Pd4Ag3Zn [R-3m, no. 166], spin-orbit: if heavy
functional: DFT (r2SCAN)
r2SCAN electron-phonon resistivity at 300 K in the lowest-resistivity direction, including any SOC correction: 2.43 μΩ-cm
r2SCAN electrical resistivity anisotropy ratio (max/min, including any SOC correction): 1.29
phonon-limited resistivity at 77 K from the Ziman formula (r2SCAN, including any spin-orbit correction): 0.49 μΩ-cm
r2SCAN phonon-limited temperature coefficient of resistivity α at 300 K with any correction for spin-orbit coupling: 0.354 % per K
τ_Drude (300 K, r2SCAN, SOC-corrected where applicable): 39.2 fs
plasma frequency (r2SCAN, with any SOC correction): 6.60 eV